Simulation summary

1. α-Al₂O₃, magnesium-on-aluminum substitution complexed with a carbon-on-aluminum substitution, charge -1, spin 1/2, about C1 symmetry, nucleus: O with 1 C at 1.41 Å and 3 Al at 1.95 to 2.13 Å, 1.41 Å from the atom with the most spin: DD-PBE0 on HSE06 geometries isotropic ¹⁷O hyperfine constant A_iso -34.0 MHz, ¹⁷O anisotropic HFCC A_aniso (A∥ = A_iso + 2A_aniso) -10.8 MHz, ¹⁷O quadrupolar coupling constant CQ -8.92 MHz, local spin population from Voronoi analysis 0.053 electrons
2. a single Cr adatom at an A step (with a square microfacet) of Ir(111): PBEsol (remark: the same calculation in r2SCAN+rVV10 missed its lab check on metal adatoms) adatom adsorption energy at the lower step edge, referenced to the isolated atom (negative if bound) -5.127 eV